Computed values

Formula; Space group; Theory; Remark; Density of states N(E) averaged over approximately EF ± 0.4 eV [states/eV per atom]; DOS spin polarization near EF [%]; Maximum atom-resolved spin moment [Bohr magnetons]
FeGa2Pt9; P4/mmm, tetragonal; PBEsol; not the ground state; 0.703; -1.31; 3.369